Calculations on Pb$_{\mathrm{Ga}}$ (site 1 of 2) in InGaSb$_{2}$ (#160) (12.5% Pb doping) with DFT (PBE) yield a density of states within about 0.4 eV of the Fermi level of 0.118 states/eV per atom.

With DFT-LDA, we obtain for a sheet of InGaSSe (#160) (3-layer-thick film) (remark: doubtful) an electron affinity of 4.15 eV.

Calculations on AgInS$_{2}$ (#12) with DFT (PBEsol) yield a theoretical band gap of 0.00 eV. In the lab, AgInS2 (tetragonal chalcopyrite-type) shows a band gap of 1.87 eV.

With PW91, we obtain for a LaB$_{6}$(111) slab (#221) (d$_{slab}$ = 9.5 Å) (remark: doubtful: it includes the strain energy of another functional's geometry) a surface energy of 1.52 J/m².

Calculations on TiPd2Te4Se2 (P3m1) with DFT (PBE) (remark: doubtful: it includes the strain energy of another functional's geometry) yield a formation energy of -0.38 eV per atom.

With r²SCAN+rVV10, we obtain for a sheet of BiSbS$_{3}$ (#8) (layer number N = 1) (remark: doubtful) an electron affinity of 4.99 eV.

Calculations on N$_{\mathrm{C}}$ in Si$_{3}$C$_{2}$Ge (#44) (25% N doping) with DFT (PBE) yield a density of states within about 0.4 eV of the Fermi level of 0.157 states/eV per atom.

Calculations on neutral In$_{\mathrm{Cl}}$ in Pd$_{3}$In$_{2}$PCl (#160) (28-atom host supercell, chemical potentials taken from the elemental phases) with DFT (PBE) (remark: doubtful: it includes the strain energy of another functional's geometry) yield a formation energy of 0.82 eV.

Calculations on a Cu$_{2}$InAlO$_{4}$(11$\bar{2}$0) slab (#166) (d$_{slab}$ = 6.1 Å) with SevenNet-0 (machine-learned potential) yield a surface energy of 0.60 J/m².

Calculations on the (110) surface of NbWC2 (P4/mmm) (8.8 Å film) with DFT (PBEsol) yield a mean distance to the nearest neighbour of 2.126 Å, a distance between the film's outermost nuclei of 6.782 Å and a shortest distance between two atoms of 2.038 Å.

Calculations on WS$_{3}$ (#130) with rev-vdW-DF2 yield a volume of 24.2 Å³ per atom.

With DFT (PBEsol), we obtain for neutral V$_{\mathrm{P}}$ (site 2 of 6) in Al$_{4}$P$_{3}$As (#160) (48-atom host supercell, chemical potentials taken from the elemental phases) a formation energy of 4.01 eV.

Calculations on VMnN (I41md) with PET-OMat-S (machine-learned potential) (remark: without LO-TO splitting) yield a highest zone-center phonon of 644 cm⁻¹.

Calculations on Sc$_{2}$Bi$_{2}$As$_{3}$I$_{3}$ (#12) with PBE+D3(BJ) yield a mean spacing of the layers of 9.623 Å.

With DFT (PBEsol), we obtain for Sc$_{\mathrm{W}}$ in WTaTe$_{4}$ (#187) (11.1% Sc doping) a density of states within about 0.4 eV of the Fermi level of 0.506 states/eV per atom.

Calculations on Sc$_{2}$Ni$_{2}$Sn (#127) with r2SCAN meta-GGA yield a density of states within about 0.2 eV of the Fermi level of 0.605 states/eV per atom.